Within r²SCAN, a free-standing 0.86 nm diameter [110] nanowire of Al3Ti [I4/mmm] (D022 structure, 20 atoms per repeat, as Al15Ti5) (remark: this method missed its lab check on elements' work functions; magnetic here, unlike the bulk, perhaps spuriously) is found to have an electron work function of 3.99 eV.
Within r²SCAN, Si on Hf's site next to a vacancy of Hf in HfZrO4 [Pc] (polar orthorhombic phase, Hf and Zr in alternate (001) planes, charge -4, C1 symmetry, atom: the defect's Si, with 4 O and 1 Zr as neighbours) is found to have a highest local vibrational mode (LVM) frequency with only this atom allowed to move of 760 cm-1, an Einstein-oscillator wavenumber ν̃_E for one atom vibrating along its second-stiffest axis in an otherwise rigid lattice of 604 cm-1 and an Einstein wavenumber along the softest principal axis (all other atoms fixed) of 495 cm-1.
Within r2SCAN+rVV10 on rescaled r2SCAN geometries, the point defect Pᵢ in orthorhombic titanium monosilicide [No. 62] (ground-state site, P source: PH₃, by-product: H₂) (remark: not checked against measurements) is found to have a solution energy without ZPE correction of 2.89 eV and an E_sol incl. r2SCAN ZPE of 2.72 eV.
interstitial H near the interface of nitrided SiO2 on 4H-SiC(11-20) (2.3 Å into the amorphous SiO2 from interface 1, bonded to 1 N at charge +1, bonded to 1 Si at charge -1) was studied in r²SCAN (remark: one site in one model; its depth differs with its charge; the same calculation in HSE06 missed its lab check), where its +1/-1 trap level above the valence band edge of 4H-SiC equals 2.25 eV.
Si on In's site next to a vacancy of In in CuAu-I ordered InGaAs2 [P-4m2] (In and Ga in alternate (001) planes (the real alloy is mostly random), charge -2, Cs symmetry, local vibrational mode: the 3rd highest of 3) was studied in r²SCAN, where its fractional contribution of the defect's silicon atom to the kinetic energy of the mode equals 0.81, its mode kinetic energy fraction on As at 2.44 Å from the defect Si atom (higher value of 2 such neighbors) equals 0.07, its KE(As)/KE(mode) for As at 2.44 Å from defect Si (lower ratio of 2 such atoms) equals 0.07 and its angle between the c axis and the displacement of the defect Si atom equals 90 degrees.
I on C's site in 3C-SiC [F-43m] (charge +1) was studied in r²SCAN, where its direction-independent on-site spring constant k of iodine equals 19.0 eV/Å².
Within r²SCAN, an In atom (bonded to 6 O; 3.83 Å from the defect) at interstitial H (charge -1; as a hydroxyl; nearest metals In at 2.7 Å, In at 2.8 Å, In at 2.9 Å, In at 3.2 Å and In at 3.7 Å) in amorphous In2O3 (remark: not checked against measurements; a learned potential made the glass; metals trap two of the electrons, and in HSE06 such forms are almost never as stable as charge +1; without the cell's charged background, about 0.2 eV higher per unit of positive charge; with the core hole its sign may differ) is found to have an initial-state In 1s core-level shift (CLS) from the mean In binding energy in the defect-free film of -0.16 eV and an In 1s binding energy shift without final-state effects, relative to the same atom in the absence of the defect of 0.10 eV.
Within r2SCAN on HSE06 geometries, the (Nb_Hf + Fᵢ) complex in monoclinic hafnium dioxide (charge -2, spin 1, about C1 symmetry, nucleus: O with 2 Hf at 2.00 to 2.01 Å and 1 Nb at 2.09 Å, 2.09 Å from the atom with the most spin) (remark: in a test radical the isotropic part was over 25% off the all-electron value) is found to have a ¹⁷O hyperfine coupling (Axx + Ayy + Azz)/3 of -0.17 MHz and a ¹⁷O anisotropic HFCC A_aniso (A∥ = A_iso + 2A_aniso) of 1.18 MHz.
The reaction Cl(g) → Cl(surface) on initially bare Ta(110), after adsorbing 1.1 Cl per nm² (0.92 nm² cell) was studied in RPBE//r2SCAN+rVV10 (remark: r2SCAN+rVV10 missed its lab check), where its average ΔE of reaction over the coverage range from zero to the present coverage equals -4.19 eV.
The substitutional Mn-F pair (both on Cu sites) in cubic copper [No. 225] (108-site supercell, 4.59 Å apart on lattice sites 4.37 Å apart, no shared host neighbours) was studied in r²SCAN (remark: this method missed its lab check on indium's pairs in Cu and Ag), where its binding energy (positive for attraction) equals 0.015 eV.
Within RPBE+D4, diffusion of the interstitial O along the coincidence interface of Si-terminated CoSi2(111) with two sheets of graphene (matched at 3:7 surface cells, rotated by 10.9°, graphene strained by 0.1% and 0.1%) (remark: the same calculation in r2SCAN missed its lab check; an idealized interface) is found to have an energy of the defect at the boundary minus that of the same defect in bulk CoSi₂ of -1.83 eV.
An H atom (neighbours Ga at 1.54 Å (which has 3 O); nearest O at 2.32 and 2.71 Å) at interstitial H (charge -1; as H on metal; nearest metals Ga at 1.5 Å, Ga at 2.6 Å, Ga at 3.4 Å, Ga at 3.4 Å and Ga at 3.5 Å) in amorphous Ga₂O₃ was studied in HSE06 on r2SCAN geometries (remark: such values missed their lab check, which had only other elements; a learned potential made the glass; usually not the lowest form at this charge), where its ²H quadrupole coupling C_Q (eQV_zz/h) equals 0.077 MHz and its ηQ equals 0.05.